Computed values

Calculations on a nitrogen-on-sulfur substitution (N_{S}) in B1 BaS (with 25% nitrogen) with PBE yield a lattice constant a of 6.349 Å, a mean distance from the doped site to its 6 nearest neighbours of 3.201 Å and a change in volume per atom of -3.667 %. Calculations on a freestanding sheet of BiSb3Se2Te4 with HSE06 yield an electron affinity of 4.4 eV.